Computed values

compound & symmetry & case & functional & remark & electron affinity χ [eV] \\
\hline
MoSeTe & R3m & two-dimensional structure, 2L & LDA & doubtful & 4.70 \\
gallium(II) sulfide & P-6m2 & two-dimensional structure, 1 ML & HSE06@PBE & - & 3.48 \\